DFT results

1. reaction Ru(dmpd)2* → Ru(dmpd)* + dmpd* on Ru(10-15) precovered with 5.9 CO per nm², 1.69 nm² cell, dmpd: 2,4-dimethylpentadienyl: r2SCAN+rVV10//rev-vdW-DF2 (remark: the same calculation in rev-vdW-DF2 missed its lab check on clean surfaces' barriers; a lower path may have been missed; DFT didn't follow the whole path) activation barrier from the adsorbed reactant 0.07 eV
2. the reaction CH2NH2* → CHNH2* + H* on Al/Cu-terminated θ-CuAl2(101): rev-vdW-DF2 (remark: this method missed its lab check) activation barrier from the adsorbed reactant 1.30 eV
3. reaction Ir(EtCp)(chd)* → Ir(cyclo[CH2CHCHCHCHCH])(EtCp)* + H* on Ir(100), chd: 1,3-cyclohexadiene: r2SCAN+rVV10//rev-vdW-DF2 (remark: the same calculation in rev-vdW-DF2 missed its lab check; an adsorbed state has a lower form, perhaps behind a barrier) activation barrier from the adsorbed reactant 0.69 eV
4. the reaction Mo((CH3)3CN)2Cl2* → Mo(CH3C(CH2)(CH3)N)((CH3)3CN)Cl2* + H* on Mo(110) precovered with 11.4 H per nm², 1.75 nm² cell: rev-vdW-DF2 (remark: this method missed its lab check on clean surfaces' barriers) activation barrier from the adsorbed reactant 0.75 eV, energy of the transition state relative to the gas-phase reactant -3.48 eV, energy of the transition state less that on the clean surface, both relative to the gas 1.35 eV
5. decomposition of adsorbed MoF6 to adsorbed MoF5 and adsorbed F on silicon-terminated tetragonal MoSi2(112) with 7.3 preadsorbed fluorine atoms per square nanometer, slab cell with a surface area of 1.24 nm²: RPBE//rev-vdW-DF2 (remark: the surface itself rearranges; the layer rearranges into a higher form than its reference, and a lower one may exist; may include a further rebuilding of the surface; the saddle is mainly another motion than the bond's breaking) activation barrier from the adsorbed reactant 0.66 eV
6. adsorbed CH3CH2OH → adsorbed CH2CH2OH + adsorbed H on Rh(111) bearing 2.5 Me-amd ligands per nm², 1.57 nm² cell, Me-amd: N,N'-dimethylacetamidinate: RPBE//rev-vdW-DF2 (remark: the reactant is unbound in this method, so this means little) activation barrier from the adsorbed reactant 1.11 eV
7. the reaction Ni(tmeda)Cl2* → Ni(tmeda)Cl* + Cl* on Al/Ni-terminated NiAl(110) precovered with 7.3 CH3 per nm², 1.64 nm² cell, tmeda: tetramethylethylenediamine: r2SCAN+rVV10//rev-vdW-DF2 (remark: the same calculation in rev-vdW-DF2 missed its lab check on clean surfaces' barriers; only an estimate, as no saddle converged; may be bound too weakly, as this method favours another spin) activation barrier from the adsorbed reactant 0.73 eV
8. H2O(ads) → OH(ads) + H(ads) on RuAl(110) with mixed Al/Ru termination: RPBE//rev-vdW-DF2 activation barrier from the adsorbed reactant 0.69 eV, energy of the transition state relative to the gas-phase reactant 0.51 eV